DFT results

sapphire (aluminum oxide), Cu(i)-C(O) complex, charge 0, spin 1/2, about C1 symmetry, nucleus: Al with 5 O at 1.84 to 2.12 Å, 1 C at 1.93 Å and 1 Cu at 2.21 Å, 2.21 Å from the atom with the most spin; DD-PBE0 on HSE06 geometries (remark: the isotropic part lacks core polarization); isotropic ²⁷Al hyperfine coupling a: 21.1 MHz; axial ²⁷Al hyperfine coupling b (A∥ = a + 2b): 3.71 MHz